First-principles data

BaAl2Se4 in P4/nbm by r²SCAN+rVV10 shifted to the HSE06 gap → direct-transition absorption onset at α = 1 × 10⁴ cm⁻¹ 4.54 eV, calculated onset–gap separation (E_onset − E_gap) 0.65 eV, direct-transition absorption onset at α = 10 × 10⁴ cm⁻¹ 4.85 eV, direct contribution to the absorption coefficient at 589 nm 0.00 per μm, ideal PCE at 0.5 μm absorber thickness (direct transitions only) 0.0 %
Al₁₂CuY₄ in Im-3m by r²SCAN → NN Cu–Al separation 2.50 Å, Al–Al nearest-neighbor distance 2.80 Å, NN Y–Al separation 3.04 Å